Simulation summary

r²SCAN predicts that Co2GeMoSi2Ti3 (Pm, #6) has an avg. distance from Si to its 9 NNs of 2.489 angstrom and an avg. distance from Ge to its 9 NNs of 2.585 angstrom.
r²SCAN gives ordered MnCoSi0.25Ge0.75 (Pm, #6) an avg. distance from Si to its 9 NNs of 2.433 angstrom and an avg. distance from Ge to its 9 NNs of 2.481 angstrom.
r²SCAN gives Mn2PbSc2Si (Imma, #74) an avg. distance from Si to its 9 NNs of 2.807 angstrom.